Computed values

h-BN (space group P63/mmc), C on B's site next to a vacancy of N, at the measured lattice, charge -1, spin 1/2, about C1 symmetry, nucleus: B with 2 N at 1.41 to 1.45 Å and 1 C at 1.55 Å, 1.55 Å from the atom with the most spin by hybrid DFT (HSE06) (remark: this charge is never the stable one; in a test radical the isotropic part was over 25% off the all-electron value) → isotropic ¹¹B hyperfine coupling a -17.9 MHz, axial ¹¹B hyperfine coupling b (A∥ = a + 2b) 3.39 MHz